Relaxed structures from a DFT study of Sn at the Σ3 (112)[1-10] symmetric tilt grain boundary in fcc Ir

They can include metastable forms and reference structures, such as a clean host or a free molecule. Learned potentials proposed many of the starting structures, and made any amorphous part.

A periodic cell (127 Ir and 1 Sn atoms), relaxed in r2SCAN with the first 16 atoms held:
128
Lattice="5.4376 6.6597 0 -5.4376 6.6597 0 0 0 25.5687" pbc="T T T"
Ir -0.68 1.606 0.54
Ir -3.399 8.266 0.54
Ir -0.68 8.266 0.54
Ir 2.039 8.266 0.54
Ir -4.758 6.097 1.374
Ir -2.039 6.097 1.374
Ir 0.68 6.098 1.374
Ir 3.399 6.097 1.374
Ir -2.039 2.767 24.195
Ir 0.68 2.768 24.195
Ir -2.039 9.427 24.195
Ir 0.68 9.427 24.195
Ir -3.399 4.936 25.029
Ir -0.68 4.936 25.029
Ir 2.039 4.936 25.029
Ir -0.68 11.596 25.029
Ir -0.681 3.864 2.005
Ir 2.038 3.862 2.005
Ir -0.68 10.523 2.005
Ir 2.039 10.523 2.005
Ir 0.681 1.669 2.837
Ir -2.037 8.325 2.834
Ir 0.683 8.329 2.837
Ir 3.4 8.323 2.836
Ir -3.403 6.101 3.697
Ir -0.679 6.102 3.697
Ir 2.04 6.102 3.69
Ir 4.754 6.102 3.69
Ir -2.04 3.883 4.385
Ir 0.679 3.885 4.384
Ir -2.04 10.546 4.389
Ir 0.678 10.545 4.385
Ir -0.682 1.678 5.212
Ir -3.4 8.34 5.206
Ir -0.682 8.34 5.206
Ir 2.038 8.338 5.212
Ir -4.75 6.127 6.01
Ir -2.041 6.132 6.025
Ir 0.668 6.126 6.009
Ir 3.397 6.131 6.029
Ir -0.68 3.895 6.737
Ir 2.042 3.894 6.734
Ir -0.686 10.555 6.734
Ir 2.035 10.555 6.737
Ir 0.676 1.682 7.56
Ir -2.041 8.331 7.561
Ir 0.678 8.341 7.56
Ir 3.396 8.338 7.566
Ir -3.404 6.134 8.366
Ir -0.68 6.134 8.366
Ir 2.035 6.125 8.357
Ir 4.757 6.125 8.357
Ir -2.043 3.922 9.071
Ir 0.691 3.931 9.073
Ir -2.042 10.556 9.065
Ir 0.663 10.591 9.073
Ir -0.661 1.736 9.916
Ir -3.406 8.34 9.936
Ir -0.684 8.34 9.935
Ir 2.009 8.395 9.916
Ir -4.732 6.143 10.752
Ir 0.646 6.144 10.754
Ir -2.043 6.155 10.781
Sn 3.395 6.232 10.96
Ir -0.678 3.93 11.393
Ir 2.007 3.88 11.409
Ir -0.656 10.539 11.41
Ir 2.03 10.589 11.394
Ir -2.043 8.402 12.242
Ir 0.664 1.74 12.253
Ir 0.687 8.401 12.253
Ir 3.394 8.512 12.312
Ir -2.043 5.036 13.335
Ir 0.682 5.03 13.338
Ir 0.67 11.69 13.338
Ir 3.395 4.964 13.387
Ir -3.403 7.205 14.155
Ir -0.682 7.205 14.154
Ir 2.035 7.199 14.159
Ir 4.754 7.199 14.158
Ir -2.042 2.785 14.828
Ir 0.676 2.775 14.808
Ir -2.042 9.408 14.843
Ir 0.678 9.435 14.808
Ir -3.404 4.982 15.638
Ir -0.683 4.982 15.638
Ir 2.032 4.977 15.653
Ir -0.681 11.637 15.653
Ir -4.761 7.207 16.488
Ir -2.041 7.207 16.484
Ir 0.678 7.207 16.487
Ir 3.396 7.21 16.485
Ir -0.681 2.767 17.195
Ir 2.035 2.764 17.199
Ir -0.681 9.423 17.2
Ir 2.035 9.427 17.194
Ir -2.041 4.981 18.01
Ir 0.676 4.979 18.015
Ir 3.397 4.98 18.013
Ir 0.68 11.639 18.015
Ir -3.401 7.194 18.824
Ir -0.682 7.194 18.823
Ir 2.036 7.195 18.825
Ir 4.756 7.195 18.825
Ir -2.04 2.771 19.542
Ir 0.677 2.772 19.545
Ir -2.041 9.431 19.544
Ir 0.679 9.432 19.545
Ir -3.4 4.987 20.361
Ir -0.683 4.987 20.361
Ir 2.037 4.988 20.36
Ir -0.682 11.647 20.36
Ir -4.759 7.201 21.177
Ir -2.04 7.201 21.177
Ir 0.678 7.201 21.177
Ir 3.397 7.2 21.177
Ir -0.682 2.757 21.877
Ir 2.037 2.757 21.877
Ir -0.681 9.417 21.877
Ir 2.039 9.416 21.877
Ir -2.039 4.989 22.731
Ir 0.679 4.989 22.731
Ir 3.399 4.99 22.731
Ir 0.681 11.649 22.731
Ir -3.399 7.188 23.563
Ir -0.681 7.189 23.563
Ir 2.038 7.188 23.562
Ir 4.757 7.188 23.562

A periodic cell (127 Ir and 1 Sn atoms), relaxed in r2SCAN with the first 16 atoms held:
128
Lattice="5.4376 6.6597 0 -5.4376 6.6597 0 0 0 25.5687" pbc="T T T"
Ir -0.68 1.606 0.54
Ir -3.399 8.266 0.54
Ir -0.68 8.266 0.54
Ir 2.039 8.266 0.54
Ir -4.758 6.097 1.374
Ir -2.039 6.097 1.374
Ir 0.68 6.098 1.374
Ir 3.399 6.097 1.374
Ir -2.039 2.767 24.195
Ir 0.68 2.768 24.195
Ir -2.039 9.427 24.195
Ir 0.68 9.427 24.195
Ir -3.399 4.936 25.029
Ir -0.68 4.936 25.029
Ir 2.039 4.936 25.029
Ir -0.68 11.596 25.029
Ir -0.679 3.86 2.003
Ir 2.039 3.86 2.004
Ir -0.681 10.521 2.005
Ir 2.038 10.52 2.004
Ir 0.681 1.664 2.837
Ir -2.038 8.325 2.837
Ir 0.683 8.324 2.837
Ir 3.4 8.325 2.835
Ir -3.399 6.096 3.692
Ir -0.682 6.097 3.692
Ir 2.04 6.098 3.691
Ir 4.754 6.098 3.691
Ir -2.04 3.878 4.381
Ir 0.678 3.882 4.383
Ir -2.04 10.538 4.381
Ir 0.679 10.541 4.384
Ir -0.678 1.667 5.211
Ir -3.399 8.329 5.204
Ir -0.683 8.33 5.204
Ir 2.034 8.327 5.211
Ir -4.763 6.114 6.02
Ir -2.041 6.118 6.026
Ir 0.681 6.114 6.02
Ir 3.397 6.115 6.03
Ir -0.683 3.884 6.726
Ir 2.037 3.882 6.737
Ir -0.683 10.542 6.736
Ir 2.038 10.544 6.726
Ir 0.667 1.668 7.544
Ir 0.686 8.328 7.545
Ir -2.042 8.335 7.553
Ir 3.396 8.335 7.55
Ir -3.398 6.117 8.371
Ir -0.686 6.118 8.37
Ir 2.033 6.122 8.378
Ir 4.758 6.121 8.377
Ir -2.042 3.89 9.064
Ir 0.676 3.901 9.064
Ir -2.042 10.56 9.078
Ir 0.679 10.561 9.064
Ir -0.688 1.682 9.929
Ir -3.438 8.328 9.889
Ir -0.651 8.329 9.889
Ir 2.037 8.341 9.928
Ir -2.042 6.096 10.703
Ir 3.395 6.137 10.761
Ir -4.749 6.151 10.77
Ir 0.665 6.151 10.769
Ir -0.677 3.906 11.402
Ir 2.024 3.932 11.383
Ir -0.672 10.591 11.382
Ir 2.029 10.566 11.402
Ir 0.614 1.733 12.243
Ir 0.74 8.393 12.243
Ir 3.395 8.388 12.244
Sn -2.043 8.398 12.279
Ir 3.395 5.046 13.341
Ir -2.043 5.07 13.324
Ir 0.674 5.053 13.333
Ir 0.676 11.714 13.333
Ir -3.442 7.222 14.201
Ir -0.643 7.221 14.2
Ir 2.033 7.222 14.17
Ir 4.756 7.223 14.17
Ir -2.042 2.803 14.8
Ir 0.674 2.803 14.798
Ir 0.68 9.462 14.798
Ir -2.042 9.482 14.906
Ir -3.398 4.992 15.64
Ir -0.689 4.992 15.641
Ir 2.032 5 15.643
Ir -0.681 11.66 15.643
Ir -4.768 7.227 16.51
Ir -2.041 7.239 16.484
Ir 0.684 7.227 16.51
Ir 3.396 7.231 16.492
Ir -0.684 2.785 17.195
Ir 2.027 2.781 17.215
Ir -0.673 9.44 17.216
Ir 2.038 9.445 17.195
Ir -2.041 4.997 18.009
Ir 0.675 4.994 18.015
Ir 3.397 4.997 18.013
Ir 0.68 11.655 18.015
Ir -3.4 7.208 18.834
Ir -0.682 7.207 18.834
Ir 2.037 7.208 18.83
Ir 4.755 7.207 18.829
Ir -2.041 2.782 19.545
Ir 0.675 2.785 19.547
Ir 0.682 9.445 19.547
Ir -2.041 9.444 19.55
Ir -3.4 4.996 20.361
Ir -0.683 4.996 20.361
Ir 2.038 4.998 20.363
Ir -0.683 11.658 20.362
Ir -4.761 7.209 21.181
Ir -2.04 7.209 21.182
Ir 0.68 7.209 21.181
Ir 3.397 7.208 21.184
Ir -0.683 2.764 21.881
Ir 2.036 2.765 21.877
Ir -0.68 9.425 21.877
Ir 2.04 9.423 21.88
Ir -2.039 4.995 22.731
Ir 0.68 4.993 22.733
Ir 3.399 4.995 22.732
Ir 0.68 11.652 22.732
Ir -3.4 7.19 23.564
Ir -0.68 7.19 23.565
Ir 2.039 7.191 23.565
Ir 4.757 7.191 23.566

A periodic cell (127 Ir and 1 Sn atoms), relaxed in r2SCAN with the first 16 atoms held:
128
Lattice="5.4376 6.6597 0 -5.4376 6.6597 0 0 0 25.5687" pbc="T T T"
Ir -0.68 1.606 0.54
Ir -3.399 8.266 0.54
Ir -0.68 8.266 0.54
Ir 2.039 8.266 0.54
Ir -4.758 6.097 1.374
Ir -2.039 6.097 1.374
Ir 0.68 6.098 1.374
Ir 3.399 6.097 1.374
Ir -2.039 2.767 24.195
Ir 0.68 2.768 24.195
Ir -2.039 9.427 24.195
Ir 0.68 9.427 24.195
Ir -3.399 4.936 25.029
Ir -0.68 4.936 25.029
Ir 2.039 4.936 25.029
Ir -0.68 11.596 25.029
Ir -0.68 3.86 2.014
Ir 2.039 3.86 2.002
Ir -0.681 10.52 2.002
Ir 2.038 10.52 2.015
Ir 0.681 1.659 2.836
Ir -2.037 8.327 2.841
Ir 0.681 8.319 2.837
Ir 3.4 8.322 2.842
Ir -3.401 6.099 3.693
Ir -0.68 6.099 3.693
Ir 2.038 6.095 3.7
Ir 4.756 6.096 3.699
Ir -2.041 3.883 4.394
Ir 0.666 3.877 4.371
Ir -2.04 10.542 4.389
Ir 0.691 10.537 4.372
Ir -0.681 1.667 5.215
Ir -3.399 8.326 5.209
Ir -0.683 8.327 5.209
Ir 2.036 8.327 5.216
Ir -4.758 6.121 6.034
Ir -2.041 6.095 6.019
Ir 0.676 6.122 6.034
Ir 3.396 6.106 6.04
Ir -0.684 3.879 6.745
Ir 2.008 3.879 6.711
Ir -0.654 10.539 6.712
Ir 2.038 10.539 6.745
Ir -2.042 8.299 7.549
Ir 0.691 1.686 7.562
Ir 0.664 8.346 7.563
Ir 3.396 8.324 7.569
Ir -3.403 6.113 8.386
Ir -0.681 6.114 8.386
Ir 4.775 6.149 8.389
Ir 2.018 6.15 8.388
Ir -2.041 3.894 9.095
Ir 0.62 3.899 9.092
Sn -2.042 10.559 9.097
Ir 0.735 10.56 9.093
Ir -0.688 1.667 9.958
Ir -3.423 8.281 9.961
Ir -0.666 8.28 9.962
Ir 2.037 8.326 9.958
Ir -4.774 6.113 10.789
Ir -2.042 6.119 10.779
Ir 0.689 6.113 10.788
Ir 3.396 6.17 10.837
Ir -0.679 3.892 11.432
Ir 2.032 10.552 11.433
Ir 2.023 3.885 11.453
Ir -0.67 10.545 11.453
Ir -2.042 8.375 12.247
Ir 0.673 1.716 12.258
Ir 0.681 8.375 12.258
Ir 3.395 8.404 12.265
Ir -2.044 5.067 13.337
Ir 0.67 5.071 13.341
Ir 3.394 5.063 13.338
Ir 0.681 11.73 13.342
Ir -3.403 7.229 14.173
Ir -0.682 7.229 14.173
Ir 2.042 7.233 14.177
Ir 4.749 7.233 14.177
Ir -2.042 2.81 14.803
Ir 0.678 2.81 14.802
Ir -2.042 9.467 14.8
Ir 0.676 9.469 14.803
Ir -3.402 5.005 15.638
Ir -0.684 5.005 15.638
Ir 2.035 5.004 15.638
Ir -0.684 11.664 15.638
Ir -4.76 7.234 16.493
Ir -2.042 7.231 16.493
Ir 0.678 7.233 16.493
Ir 3.396 7.233 16.496
Ir -0.683 2.79 17.189
Ir 2.037 2.788 17.187
Ir -0.683 9.447 17.187
Ir 2.037 9.449 17.189
Ir -2.04 4.999 18.011
Ir 0.677 5 18.009
Ir 3.397 5 18.008
Ir 0.679 11.659 18.009
Ir -3.401 7.211 18.829
Ir -0.682 7.211 18.828
Ir 2.036 7.211 18.829
Ir 4.756 7.212 18.829
Ir -2.041 2.788 19.538
Ir 0.679 2.788 19.539
Ir -2.041 9.447 19.538
Ir 0.677 9.447 19.539
Ir -3.401 4.999 20.359
Ir -0.681 4.999 20.359
Ir 2.038 4.999 20.358
Ir -0.682 11.659 20.358
Ir -4.76 7.211 21.179
Ir -2.041 7.21 21.179
Ir 0.678 7.211 21.18
Ir 3.397 7.21 21.18
Ir -0.681 2.767 21.874
Ir 2.038 2.766 21.874
Ir -0.681 9.426 21.874
Ir 2.038 9.426 21.874
Ir -2.039 4.994 22.731
Ir 0.68 4.995 22.73
Ir 3.399 4.994 22.73
Ir 0.681 11.655 22.73
Ir -3.399 7.191 23.562
Ir -0.68 7.191 23.563
Ir 2.039 7.191 23.563
Ir 4.757 7.191 23.563

A periodic cell (127 Ir and 1 Sn atoms), relaxed in r2SCAN with the first 16 atoms held:
128
Lattice="5.4376 6.6597 0 -5.4376 6.6597 0 0 0 25.5687" pbc="T T T"
Ir -0.68 1.606 0.54
Ir -3.399 8.266 0.54
Ir -0.68 8.266 0.54
Ir 2.039 8.266 0.54
Ir -4.758 6.097 1.374
Ir -2.039 6.097 1.374
Ir 0.68 6.098 1.374
Ir 3.399 6.097 1.374
Ir -2.039 2.767 24.195
Ir 0.68 2.768 24.195
Ir -2.039 9.427 24.195
Ir 0.68 9.427 24.195
Ir -3.399 4.936 25.029
Ir -0.68 4.936 25.029
Ir 2.039 4.936 25.029
Ir -0.68 11.596 25.029
Ir -0.68 3.858 2.011
Ir 2.038 3.859 2.009
Ir -0.681 10.519 2.007
Ir 2.038 10.519 2.009
Ir 0.681 1.66 2.837
Ir -2.037 8.32 2.839
Ir 0.681 8.32 2.839
Ir 3.401 8.32 2.838
Ir -3.402 6.091 3.692
Ir -0.681 6.088 3.69
Ir 2.039 6.091 3.693
Ir 4.757 6.084 3.694
Ir -2.044 3.872 4.395
Ir 0.682 3.872 4.395
Ir -2.039 10.53 4.389
Ir 0.677 10.53 4.39
Ir -0.682 1.658 5.208
Ir -3.402 8.315 5.209
Ir -0.682 8.321 5.217
Ir 2.038 8.316 5.209
Ir -4.762 6.103 6.03
Ir -2.042 6.105 6.021
Ir 0.679 6.105 6.021
Ir 3.398 6.103 6.03
Ir -0.682 3.875 6.748
Ir 2.029 3.87 6.73
Ir 2.044 10.53 6.73
Ir -0.682 10.534 6.755
Ir 0.676 1.655 7.556
Ir -2.041 8.316 7.555
Ir 0.676 8.317 7.555
Ir 3.396 8.315 7.556
Ir -3.403 6.103 8.38
Ir -0.682 6.078 8.365
Ir 2.037 6.102 8.38
Ir 4.755 6.092 8.394
Ir -2.043 3.88 9.076
Ir 0.677 3.88 9.076
Ir -2.062 10.54 9.086
Ir 0.697 10.541 9.086
Ir -0.685 1.657 9.939
Ir -3.395 8.326 9.927
Ir -0.685 8.266 9.885
Ir 2.026 8.326 9.927
Ir -4.745 6.151 10.748
Ir 3.379 6.151 10.748
Ir -2.041 6.106 10.759
Ir 0.675 6.106 10.758
Ir -0.684 3.891 11.425
Ir 1.964 3.871 11.42
Ir 2.107 10.53 11.421
Sn -0.683 10.493 11.49
Ir -2.09 8.323 12.233
Ir 0.723 8.321 12.233
Ir 0.673 1.707 12.252
Ir 3.398 8.366 12.252
Ir -2.052 5.079 13.337
Ir 0.682 5.078 13.337
Ir 3.368 5.104 13.354
Ir 0.7 11.763 13.354
Ir -0.683 7.247 14.161
Ir 4.754 7.235 14.175
Ir -3.393 7.251 14.193
Ir 2.026 7.251 14.193
Ir -2.041 2.824 14.801
Ir 0.675 2.824 14.8
Ir -2.042 9.474 14.801
Ir 0.677 9.474 14.801
Ir -3.394 5.019 15.649
Ir -0.684 5.016 15.635
Ir 2.026 5.019 15.649
Ir -0.684 11.673 15.629
Ir -4.761 7.247 16.498
Ir -2.04 7.249 16.501
Ir 0.674 7.249 16.501
Ir 3.396 7.247 16.498
Ir -0.683 2.799 17.187
Ir 2.036 2.8 17.192
Ir -0.683 9.464 17.186
Ir 2.036 9.459 17.192
Ir -2.043 5.009 18.007
Ir 0.679 5.009 18.007
Ir 3.397 5.009 18.009
Ir 0.677 11.669 18.009
Ir -3.402 7.22 18.833
Ir -0.682 7.218 18.834
Ir 2.037 7.22 18.832
Ir 4.755 7.219 18.833
Ir -2.04 2.796 19.539
Ir 0.677 2.795 19.539
Ir -2.041 9.455 19.539
Ir 0.678 9.455 19.539
Ir -3.399 5.005 20.36
Ir -0.682 5.006 20.359
Ir 2.036 5.005 20.36
Ir -0.682 11.665 20.358
Ir -4.759 7.215 21.18
Ir -2.041 7.215 21.181
Ir 0.678 7.215 21.18
Ir 3.396 7.215 21.18
Ir -0.681 2.77 21.874
Ir 2.038 2.771 21.874
Ir -0.682 9.43 21.875
Ir 2.038 9.43 21.874
Ir -2.04 4.997 22.732
Ir 0.681 4.997 22.732
Ir 3.4 4.997 22.731
Ir 0.68 11.657 22.73
Ir -3.399 7.193 23.564
Ir -0.681 7.192 23.565
Ir 2.039 7.192 23.564
Ir 4.757 7.192 23.563

A periodic cell (127 Ir and 1 Sn atoms), relaxed in r2SCAN with the first 16 atoms held:
128
Lattice="5.4376 6.6597 0 -5.4376 6.6597 0 0 0 25.5687" pbc="T T T"
Ir -0.68 1.606 0.54
Ir -3.399 8.266 0.54
Ir -0.68 8.266 0.54
Ir 2.039 8.266 0.54
Ir -4.758 6.097 1.374
Ir -2.039 6.097 1.374
Ir 0.68 6.098 1.374
Ir 3.399 6.097 1.374
Ir -2.039 2.767 24.195
Ir 0.68 2.768 24.195
Ir -2.039 9.427 24.195
Ir 0.68 9.427 24.195
Ir -3.399 4.936 25.029
Ir -0.68 4.936 25.029
Ir 2.039 4.936 25.029
Ir -0.68 11.596 25.029
Ir -0.68 3.861 2.004
Ir 2.037 3.862 2.006
Ir -0.68 10.52 2.002
Ir 2.038 10.522 2.006
Ir 0.684 1.664 2.839
Ir -2.037 8.325 2.836
Ir 0.68 8.325 2.836
Ir 3.398 8.323 2.838
Ir -3.401 6.095 3.693
Ir -0.681 6.1 3.696
Ir 2.038 6.095 3.693
Ir 4.756 6.099 3.696
Ir -2.039 3.883 4.385
Ir 0.677 3.883 4.384
Ir -2.04 10.541 4.39
Ir 0.678 10.542 4.39
Ir -0.682 1.674 5.213
Ir -3.409 8.331 5.193
Ir -0.682 8.335 5.207
Ir 2.046 8.332 5.193
Ir -4.758 6.118 6.029
Ir -2.039 6.117 6.022
Ir 0.677 6.117 6.022
Ir 3.394 6.119 6.029
Ir -0.682 3.869 6.741
Ir 2.034 3.887 6.739
Ir 2.04 10.547 6.739
Ir -0.682 10.541 6.754
Ir -2.067 8.332 7.534
Ir 0.702 8.333 7.534
Ir 0.676 1.669 7.56
Ir 3.397 8.329 7.561
Ir -3.383 6.137 8.378
Ir -0.683 6.087 8.371
Ir 2.02 6.137 8.378
Ir 4.756 6.126 8.391
Ir -2.044 3.9 9.087
Ir 0.68 3.901 9.088
Ir -2.061 10.594 9.071
Ir 0.695 10.594 9.072
Ir -3.449 8.329 9.946
Sn -0.684 8.316 9.931
Ir 2.079 8.329 9.947
Ir -0.685 1.67 9.952
Ir -4.756 6.134 10.779
Ir -2.073 6.085 10.786
Ir 0.707 6.084 10.785
Ir 3.391 6.133 10.78
Ir -0.683 3.893 11.412
Ir 2.057 3.88 11.423
Ir 2.014 10.539 11.422
Ir -0.683 10.592 11.429
Ir 0.68 1.721 12.259
Ir -2.078 8.4 12.281
Ir 0.712 8.399 12.281
Ir 3.391 8.381 12.259
Ir -2.042 5.049 13.336
Ir 0.674 5.049 13.336
Ir 3.393 5.049 13.348
Ir 0.676 11.708 13.348
Ir -3.403 7.215 14.179
Ir -0.683 7.227 14.158
Ir 2.037 7.215 14.179
Ir 4.755 7.217 14.168
Ir -2.042 2.795 14.807
Ir 0.677 2.795 14.807
Ir -2.042 9.461 14.823
Ir 0.677 9.461 14.824
Ir -3.399 4.994 15.641
Ir -0.684 4.999 15.633
Ir 2.031 4.995 15.641
Ir -0.683 11.657 15.644
Ir -4.761 7.225 16.493
Ir -2.042 7.226 16.493
Ir 0.678 7.226 16.493
Ir 3.396 7.224 16.493
Ir -0.682 2.78 17.191
Ir 2.035 2.782 17.193
Ir -0.682 9.439 17.198
Ir 2.039 9.441 17.192
Ir -2.04 4.994 18.01
Ir 0.678 4.993 18.01
Ir 3.396 4.993 18.012
Ir 0.679 11.653 18.012
Ir -3.401 7.207 18.828
Ir -0.682 7.205 18.829
Ir 2.038 7.207 18.829
Ir 4.755 7.206 18.831
Ir -2.04 2.783 19.541
Ir 0.677 2.783 19.541
Ir -2.04 9.442 19.542
Ir 0.678 9.442 19.542
Ir -3.4 4.995 20.36
Ir -0.682 4.995 20.359
Ir 2.037 4.995 20.36
Ir -0.682 11.655 20.36
Ir -4.758 7.207 21.179
Ir -2.041 7.208 21.18
Ir 0.679 7.208 21.18
Ir 3.396 7.207 21.179
Ir -0.681 2.763 21.877
Ir 2.036 2.764 21.876
Ir -0.681 9.423 21.875
Ir 2.039 9.424 21.876
Ir -2.039 4.993 22.731
Ir 0.68 4.994 22.731
Ir 3.4 4.993 22.731
Ir 0.68 11.653 22.731
Ir -3.399 7.19 23.562
Ir -0.68 7.191 23.564
Ir 2.038 7.189 23.563
Ir 4.757 7.191 23.563

A slab (128 Ir and 1 Sn atoms), relaxed in r2SCAN with the first 16 atoms held:
129
Lattice="5.4376 6.6597 0 -5.4376 6.6597 0 0 0 37.24" pbc="T T F"
Ir -2.042 2.775 17.245
Ir 0.677 2.776 17.245
Ir -2.042 9.435 17.245
Ir 0.677 9.435 17.245
Ir -3.402 4.942 18.081
Ir -0.683 4.942 18.081
Ir 2.036 4.942 18.081
Ir -0.683 11.602 18.081
Ir -0.683 1.612 19.157
Ir -3.402 8.273 19.157
Ir -0.683 8.272 19.157
Ir 2.036 8.272 19.157
Ir -4.761 6.105 19.993
Ir -2.042 6.105 19.993
Ir 0.677 6.106 19.993
Ir 3.396 6.105 19.993
Sn 2.032 2.865 5.459
Ir -2.044 5.086 6.487
Ir 0.661 5.073 6.47
Ir 3.405 5.073 6.471
Ir 0.674 11.746 6.487
Ir -3.403 7.233 7.118
Ir -0.672 7.222 7.198
Ir 2.033 7.212 7.196
Ir 4.739 7.222 7.196
Ir -2.052 2.764 7.843
Ir 0.68 9.424 7.843
Ir 0.643 2.771 7.871
Ir -2.013 9.43 7.872
Ir -3.405 4.988 8.712
Ir -0.686 4.982 8.707
Ir 2.032 4.987 8.72
Ir -0.687 11.642 8.708
Ir -4.759 7.246 9.501
Ir -2.051 7.246 9.502
Ir 0.67 7.238 9.517
Ir 3.396 7.239 9.517
Ir 2.033 2.786 10.233
Ir 2.034 9.442 10.239
Ir -0.699 2.786 10.256
Ir -0.671 9.445 10.256
Ir -2.046 4.991 11.043
Ir 0.673 4.99 11.043
Ir 3.395 4.991 11.043
Ir 0.676 11.651 11.043
Ir -3.403 7.212 11.839
Ir -0.687 7.208 11.848
Ir 2.034 7.21 11.844
Ir 4.755 7.208 11.848
Ir -2.047 2.784 12.594
Ir 0.674 2.787 12.586
Ir -2.041 9.446 12.586
Ir 0.68 9.444 12.594
Ir -3.404 5.008 13.409
Ir -0.684 5.004 13.408
Ir 2.034 5.006 13.408
Ir -0.686 11.665 13.408
Ir -4.76 7.215 14.21
Ir -2.043 7.215 14.21
Ir 0.675 7.214 14.211
Ir 3.397 7.214 14.211
Ir -0.684 2.771 14.92
Ir 2.035 2.769 14.918
Ir -0.683 9.431 14.92
Ir 2.035 9.43 14.919
Ir -2.042 5.004 15.781
Ir 0.677 5.003 15.78
Ir 3.396 5.003 15.78
Ir 0.678 11.664 15.781
Ir -3.402 7.197 16.606
Ir -0.683 7.198 16.606
Ir 2.036 7.197 16.603
Ir 4.755 7.198 16.606
Ir -0.683 3.867 20.629
Ir 2.036 3.867 20.629
Ir -0.683 10.527 20.629
Ir 2.036 10.527 20.628
Ir 0.677 1.673 21.456
Ir -2.042 8.333 21.456
Ir 0.677 8.333 21.456
Ir 3.396 8.333 21.456
Ir -3.402 6.101 22.32
Ir -0.683 6.101 22.32
Ir 2.035 6.101 22.32
Ir 4.754 6.101 22.32
Ir -2.043 3.885 23.022
Ir 0.676 3.885 23.022
Ir -2.042 10.545 23.022
Ir 0.676 10.545 23.022
Ir -0.685 1.677 23.829
Ir -3.404 8.337 23.829
Ir -0.685 8.336 23.829
Ir 2.034 8.337 23.829
Ir -4.762 6.118 24.653
Ir -2.043 6.118 24.653
Ir 0.676 6.118 24.653
Ir 3.395 6.118 24.653
Ir -0.684 3.881 25.384
Ir 2.034 3.881 25.384
Ir -0.684 10.541 25.384
Ir 2.034 10.541 25.384
Ir 0.675 1.662 26.196
Ir -2.044 8.322 26.196
Ir 0.675 8.322 26.196
Ir 3.394 8.322 26.196
Ir -3.404 6.117 27.006
Ir -0.685 6.117 27.006
Ir 2.034 6.117 27.006
Ir 4.752 6.117 27.006
Ir -2.045 3.912 27.71
Ir 0.674 3.912 27.71
Ir -2.045 10.572 27.71
Ir 0.674 10.572 27.71
Ir -0.686 1.655 28.522
Ir -3.405 8.315 28.522
Ir -0.686 8.315 28.522
Ir 2.033 8.315 28.522
Ir -4.763 6.098 29.402
Ir -2.045 6.098 29.402
Ir 0.674 6.098 29.402
Ir 3.393 6.098 29.402
Ir -0.685 3.899 30.027
Ir 2.034 3.899 30.027
Ir -0.685 10.559 30.027
Ir 2.034 10.559 30.027
Ir 0.674 1.769 30.743
Ir -2.045 8.428 30.743
Ir 0.674 8.428 30.743
Ir 3.393 8.428 30.743
